Computed values

With r²SCAN, we obtain for α-alumina a calculated Kane energy of the transition across the least direct gap of 4.58 eV.

Calculations on Rb2GeBr6 (Fm-3m) with r²SCAN yield a calculated Kane energy of the transition across the least direct gap of 0.00 eV.

Calculations on α-germanium selenide (Pnma) with r2SCAN+D4 yield a calculated Kane energy of the transition across the least direct gap of 0.11 eV.

With r2SCAN+rVV10, we obtain for Al2MgGeSb4 (I-4) a calculated Kane energy of the transition across the least direct gap of 3.27 eV.

With r2SCAN+rVV10, we obtain for Na5S2Br (P3m1) a calculated Kane energy of the transition across the least direct gap of 1.13 eV.

Calculations on Na3BN2 (P42/mnm) with r2SCAN+rVV10 yield a calculated Kane energy of the transition across the least direct gap of 0.00 eV.

With r2SCAN+rVV10, we obtain for KSbBr4 (P2/c) a calculated Kane energy of the transition across the least direct gap of 1.18 eV.

With r2SCAN+rVV10, we obtain for ZnInSbTe (Pmn21) a calculated Kane energy of the transition across the least direct gap of 4.07 eV.

With r2SCAN+rVV10, we obtain for silicon carbide (R-3m) a calculated Kane energy of the transition across the least direct gap of 4.69 eV.

Calculations on Si2P4O3F2 (P21) with r2SCAN+rVV10 yield a calculated Kane energy of the transition across the least direct gap of 1.36 eV.

Calculations on karrooite (MgTi2O5) (Cmcm) with r²SCAN yield a calculated Kane energy of the transition across the least direct gap of 0.00 eV.

Calculations on Nb3Ti6LiO20 (Cmm2) with r²SCAN yield a calculated Kane energy of the transition across the least direct gap of 0.00 eV.

Calculations on indium monotelluride (P-3m1) with r2SCAN+rVV10 yield a calculated Kane energy of the transition across the least direct gap of 2.59 eV.

Calculations on barium antimonate (P-31m) with r²SCAN yield a calculated Kane energy of the transition across the least direct gap of 0.02 eV.

Calculations on NaAsTe2 (C2/c) with r²SCAN yield a calculated Kane energy of the transition across the least direct gap of 0.71 eV.

With r2SCAN+rVV10, we obtain for InSrCl3 (Cmc21) a calculated Kane energy of the transition across the least direct gap of 0.02 eV.